{"formula": "SiMe3(NHSiMe3) adsorbed on Si(110), with one H on each top Si atom", "case": "coverage 0.80 per nm², intact", "xc": "ωB97M-V//r²SCAN+rVV10", "remark": "not checked against measurements", "E_ads (negative for stable adsorption) [eV]": -0.54}
{"formula": "CH4 on unpassivated IrO2(110)", "case": "undissociated, 0.83 molecules/nm²", "xc": "rev-vdW-DF2", "remark": "the same calculation in r2SCAN+rVV10 missed its lab check; the thin slab distorts", "E_ads (negative for stable adsorption) [eV]": -0.67}